Within LDA, a sheet of TlInAl2Br8 (P-1) (1 layer) is found to have a reciprocal of the direction-averaged inverse hole effective mass of 0.646 m_0.

Na₄TeSeO₆ (P3) was studied in PBEsol (remark: doubtful), where its reciprocal of the direction-averaged inverse hole effective mass equals 4.771 m_0.

Within r2SCAN+D3(BJ), HfZrSn₂S₈ (Pm) is found to have a reciprocal of the direction-averaged inverse hole effective mass of 0.780 m_0.

A nanosheet of WSSe (P3̄m1) (4 layers) was studied in LDA, where its reciprocal of the direction-averaged inverse hole effective mass equals 0.645 m_0.

CsPbBr₂Cl (P4/mmm) was studied in PBEsol, where its reciprocal of the direction-averaged inverse hole effective mass equals 0.148 m_0, its modulus of rigidity (Hill average) equals 9.13 GPa, its Young's modulus E in the Hill approximation equals 24.14 GPa, its highest zone-center phonon frequency of the computed cell equals 125.0 cm⁻¹, its Voigt-Reuss-Hill Poisson ratio ν_VRH equals 0.322 and its polycrystalline longitudinal sound velocity equals 2.762 km s⁻¹.

Hf₄Sn₂SiGeO₁₆ (P4̄m2) was studied in PBE, where its reciprocal of the direction-averaged inverse hole effective mass equals 1.544 m_0.

SnCSi₂₂ (Amm2) was studied in GLLB-SC, where its reciprocal of the direction-averaged inverse hole effective mass equals 0.267 m_0.

Within LDA, ordered Si₁.₅Ge₁.₅N₄ (C2) (remark: doubtful) is found to have a reciprocal of the direction-averaged inverse hole effective mass of 1.392 m_0.

K₂AgBi (Cmcm) was studied in PBE, where its reciprocal of the direction-averaged inverse hole effective mass equals 1.260 m_0, its modulus of rigidity (Hill average) equals 8.08 GPa, its Young's modulus E in the Hill approximation equals 20.67 GPa, its Voigt-Reuss-Hill Poisson ratio ν_VRH equals 0.280, its polycrystalline longitudinal sound velocity equals 2.443 km s⁻¹ and its polycrystalline transverse sound velocity equals 1.351 km s⁻¹.

Within PBEsol, ScGa₃Al₄N₈ (R3̄m) is found to have a reciprocal of the direction-averaged inverse hole effective mass of 0.651 m_0.

Within r2SCAN, In₂Ga₄P₂Sb₃As (P1) is found to have a reciprocal of the direction-averaged inverse hole effective mass of 0.088 m_0 and an energy of mixing ΔE_mix (reference states: InGa₂PAs₂ and InGa₂PSb₂, both in space group Imm2) of 9.495 meV per atom.

Within r2SCAN, Cs₂AgInClF₅ (I4mm) is found to have a reciprocal of the direction-averaged inverse hole effective mass of 1.482 m_0 and an energy of mixing ΔE_mix (reference states: Cs₂AgInCl₆ and Cs₂AgInF₆, both in space group Fm3̄m) of 34.92 meV per atom.